Calculated properties

r2SCAN predicts that In2B3P4Sb in Cm has a formation enthalpy of 0.0 eV atom⁻¹.
PBEsol gives SrLaPt2P2 in P-3m1, no. 164 (+2% biaxial strain in the (0001) plane) a density of states within about 0.2 eV of the Fermi energy of 0.255 states/eV per atom, an energy relative to the unstrained structure of 13.90 meV/atom and a mean biaxial stress (tension positive) of 5.197 GPa.
HSE06 gives LiUFe4Sb4 in Cmmm, no. 65 a density of states within about 0.2 eV of the Fermi energy of 0.264 states/eV per atom, a spin polarization around the Fermi energy of -20.98 % and a largest atomic spin magnetic moment of 2.944 μ_B.
PET-OMat-S (machine-learned potential) gives CoCu3Ni3 in Imm2, no. 44 a K_0 of 175 GPa.
r2SCAN gives Ni2SiO4 in Fd-3m, no. 227 an average electron effective mass of 1.27 m_0.
HSE06 predicts that Hf4AlC2Se in P-6m2, no. 187 has a density of states within about 0.2 eV of the Fermi energy of 0.144 states/eV per atom.
PET-OMAD-S (machine-learned potential) predicts that SrAg6Si2 in P4/mmm, no. 123 (on the lattice of CaAg6Si2) has a polycrystalline shear modulus in the Voigt-Reuss-Hill approximation of 36.56 GPa, an E_Hill of 98.15 GPa, an elastic stiffness c11 of 142.1 GPa, an elastic stiffness c12 of 68.31 GPa, an elastic stiffness c13 of 95.45 GPa and an elastic stiffness c33 of 135.4 GPa.
PBEsol+DMFT gives Fe4Ga3Ge in P4/mmm, no. 123 a maximum dynamically screened moment of a d shell in the paramagnetic state of 0.665 μ_B, a largest instantaneous d-shell magnetic moment of 1.798 μ_B and a mass enhancement m*/m of 1.693.